compound, space group, theory, net moment [μB per atom]
PbGeS2, Pmc21, r2SCAN+rVV10, 0.00